DFT results

Ga₂PdHf in No. 62 by PET-MAD-S 1.6 (machine-learned potential) -> isotropic shear modulus μ (Hill approximation) 67.19 GPa, Hill Young's modulus EH 172.5 GPa, Voigt-Reuss-Hill Poisson ratio ν_VRH 0.283, longitudinal sound velocity vl (polycrystalline) 4.541 km s⁻¹, polycrystalline transverse sound velocity 2.497 km s⁻¹, θD^el 326.5 K